At the transition-state theory on ωB97M-V//r2SCAN+rVV10 level, the reaction Si-H* + GaMe3 → Si-GaMe2* + CH4 (ligand exchange on a hydrogen-ended surface) on H:Si<sub>0.5</sub>Ge<sub>0.5</sub>(100)-2×1 (two H per dimer, one on each atom) (1.22 nm² cell) (remark: not checked against measurements; one random arrangement of the alloy) shows a base-10 logarithm of the rate constant (s⁻¹) at 300 °C, with the adsorbed state as the initial state of 0.1 and a base-10 logarithm of the rate constant (s⁻¹) at 400 °C, with the adsorbed state as the initial state of 1.9.